{"formula": "PbSc₂O₄", "sg": "Pnma", "xc": "B3LYP", "optical permittivity ε_opt": 5.18, "lowest optical phonon frequency at Γ [1/cm]": 13, "frequency of the highest optical mode at the Γ point (LO–TO splitting included) [1/cm]": 625}
{"formula": "ZrO(SeO₃)", "sg": "P2₁2₁2₁", "xc": "r2SCAN", "optical permittivity ε_opt": 3.63}
{"formula": "Bi₂O₃", "sg": "P6₃mc", "xc": "r2SCANh", "optical permittivity ε_opt": 6.66, "lowest optical phonon frequency at Γ [1/cm]": -88, "frequency of the highest optical mode at the Γ point (LO–TO splitting included) [1/cm]": 630}
{"formula": "CsNbO₂F₂", "sg": "Amm2", "xc": "r2SCAN", "optical permittivity ε_opt": 3.28, "lowest optical phonon frequency at Γ [1/cm]": 46, "frequency of the highest optical mode at the Γ point (LO–TO splitting included) [1/cm]": 846, "average polar-mode frequency ⟨ω⟩ [1/cm]": 73}
{"formula": "ordered Ge₀.₇₅Si₀.₂₅S₂", "sg": "I-4", "xc": "r2SCAN", "optical permittivity ε_opt": 4.59, "lowest optical phonon frequency at Γ [1/cm]": 35, "frequency of the highest optical mode at the Γ point (LO–TO splitting included) [1/cm]": 574, "largest principal static dielectric constant": 6.2}
{"formula": "Na₆Cu₃Ti₂SnO₁₂", "sg": "C2/m", "xc": "HSE06, on the structure from r2SCAN", "optical permittivity ε_opt": 3.86}
{"formula": "Nb₂Mo₄O₁₇", "sg": "P-1", "xc": "r2SCAN", "optical permittivity ε_opt": 5.03, "lowest optical phonon frequency at Γ [1/cm]": 18, "frequency of the highest optical mode at the Γ point (LO–TO splitting included) [1/cm]": 1037, "average polar-mode frequency ⟨ω⟩ [1/cm]": 192}
{"formula": "CaLa₂ZnTi₂O₉", "sg": "P2₁/c", "xc": "HSE06", "optical permittivity ε_opt": 4.70, "lowest optical phonon frequency at Γ [1/cm]": 65, "frequency of the highest optical mode at the Γ point (LO–TO splitting included) [1/cm]": 759}
{"formula": "HfWO₅", "sg": "P-1", "xc": "r2SCANh", "optical permittivity ε_opt": 4.68, "lowest optical phonon frequency at Γ [1/cm]": 81, "frequency of the highest optical mode at the Γ point (LO–TO splitting included) [1/cm]": 998}
{"formula": "K₂CdGeSe₄", "sg": "I-42m", "xc": "r2SCANh", "optical permittivity ε_opt": 4.87, "lowest optical phonon frequency at Γ [1/cm]": 62, "frequency of the highest optical mode at the Γ point (LO–TO splitting included) [1/cm]": 295}
{"formula": "CrNbO₄", "sg": "C2/m", "xc": "PBEsol+U", "optical permittivity ε_opt": 5.49, "lowest optical phonon frequency at Γ [1/cm]": 106, "frequency of the highest optical mode at the Γ point (LO–TO splitting included) [1/cm]": 974, "static birefringence Δn(0)": 1.20, "lowest polar transverse optical phonon frequency ωTO [1/cm]": 173}
{"formula": "Ba₂Hg(BO₃)₂", "sg": "Pnnm", "xc": "r2SCAN0", "optical permittivity ε_opt": 2.62, "lowest optical phonon frequency at Γ [1/cm]": 4, "frequency of the highest optical mode at the Γ point (LO–TO splitting included) [1/cm]": 1483}
{"formula": "Mg3Te2Se", "sg": "Cc", "xc": "HSEsol", "optical permittivity ε_opt": 4.84, "lowest optical phonon frequency at Γ [1/cm]": 43, "frequency of the highest optical mode at the Γ point (LO–TO splitting included) [1/cm]": 312}
{"formula": "MgHg4S5", "sg": "I-4m2", "xc": "r2SCAN", "optical permittivity ε_opt": 8.32}
{"formula": "SiO₂", "sg": "R32", "xc": "r2SCAN", "optical permittivity ε_opt": 2.04, "lowest optical phonon frequency at Γ [1/cm]": -33, "frequency of the highest optical mode at the Γ point (LO–TO splitting included) [1/cm]": 1267, "experimental value": "SiO2 (amorphous): electronic permittivity 2.25"}
{"formula": "KHI2", "sg": "Pmn21", "xc": "r2SCANh", "optical permittivity ε_opt": 2.87, "lowest optical phonon frequency at Γ [1/cm]": 29, "frequency of the highest optical mode at the Γ point (LO–TO splitting included) [1/cm]": 1610}